Calculated properties

At the r2SCAN+rVV10 level, C2H6 adsorbed on bare TiN(111), ending in Ti (coverage 1.08 per nm², intact) (remark: the slab's magnetism is unchecked; the slab's magnetism is probably much exaggerated; at best metastable, as a reacted form is lower in r2SCAN+rVV10) shows a shortest bond length between an C atom of the adsorbate and an Ti atom of the surface of 2.75 Å, a largest C-H bond length change upon adsorption of 0.021 Å and a largest C-C bond length change upon adsorption of -0.004 Å. According to rev-vdW-DF2, C2* on Si/Ti-terminated Ti5Si3(0001) (remark: the program warned about an electronic state; an adsorbed atom has sunk below the surface) has a closest C(ads)–Ti(surf) contact of 1.95 Å, a closest C(ads)–Si(surf) contact of 2.14 Å and an internal C-C bond length of the adsorbate of 1.56 Å.